- zinc-blende InP (F-43m), interstitial C, charge +2, no free-carrier scattering, 1e20 defects/cm³: PBEsol (partly with r²SCAN force constants) + T-matrix and Boltzmann transport (remark: the same calculation in r2SCAN missed its lab check on dopants that give free carriers; the defect's scattering is probably a little low; from a small supercell, whose images affect the defect strongly) average inverse relaxation time for phonon-defect scattering at 0.5 THz (force-constant change ΔK only) 0.73 ns⁻¹, average inverse relaxation time for phonon-defect scattering at 1 THz (force-constant change ΔK only) 170 ns⁻¹, average inverse relaxation time for phonon-defect scattering at 1.5 THz (force-constant change ΔK only) 64 ns⁻¹, average inverse relaxation time for phonon-defect scattering at 2 THz (force-constant change ΔK only) 67 ns⁻¹, average inverse relaxation time for phonon-defect scattering at 3 THz (force-constant change ΔK only) 50 ns⁻¹